DFT results

According to GGA-PBEsol, the (010) surface of Ba2GeO2Te2 (P21/m) (12.8 Å film) has a γ$_{surf}$ of 0.26 J/m^2.

At the GGA-PBEsol level, the tetragonal YFeGe (100) surface (I4/mmm) (thickness t = 6.0 Å) shows a γ$_{surf}$ of 1.71 J/m^2.

At the HSE level, Rb2In2SeS3 (Pm) shows a ΔE$_f$ of -0.95 eV atom⁻¹.

At the PET-MAD-S 1.6 (machine-learned potential) level, the monoclinic Zn$_5$S$_2$SeTe$_2$ (010) surface (Cm) (thickness t = 4.0 Å) shows a γ$_{surf}$ of 0.32 J/m^2.

As measured, undoped Bi2S3 (Pnma) has a band gap of 1.3 eV (direct). At the HSE level, a neutral Bi vacancy (site 1 of 3) in Bi2S3 (P-1) (30-atom cell) shows a calculated max. energy gap near E$_F$ of 1.233 eV and a calculated energy separation between the highest filled and lowest empty states of 0.000 eV.

At the r2SCAN+SOC level, the rhombohedral CaPdCuGa (11$\bar{2}$0) surface (R3m) (thickness t = 8.6 Å) (remark: doubtful) shows an electronic density of states near the Fermi level (within about 0.2 eV) of 0.451 states/eV per atom.

At the HISS+SOC level, a neutral S vacancy (site 3 of 4) in WMo2SnS8 (P-6m2) (48-atom cell) shows a calculated max. energy gap near E$_F$ of 0.354 eV and a calculated energy separation between the highest filled and lowest empty states of 0.354 eV.

At the HSEsol level, the trigonal CsZnInCl$_6$ (11$\bar{2}$0) surface (P312) (thickness t = 12.9 Å) shows a calculated band-gap energy of 4.86 eV.

According to r²SCAN, the tetragonal Cs$_5$AgBr$_4$ (110) surface (I4/mmm) (thickness t = 3.6 Å) has an average distance from each atom to its closest neighbor of 3.636 Å, a height difference between the highest and lowest nuclei in the film of 0.000 Å and a shortest nearest-neighbor distance of 3.605 Å.

At the HISS level, the tetragonal Ba$_3$In$_2$O$_4$S$_2$ (101) surface (I4/mmm) (thickness t = 4.2 Å) shows a valence band maximum below the vacuum level of 5.79 eV.

According to HLE16, the orthorhombic Ag$_2$SiSe$_3$ (100) surface (Cmc2$_1$) (thickness t = 18.0 Å) has a valence band maximum below the vacuum level of 6.92 eV.

According to GGA-PBEsol, the monoclinic Nb$_2$WMo$_6$ (110) surface (C2/m) (thickness t = 8.4 Å) has a γ$_{surf}$ of 3.43 J/m^2.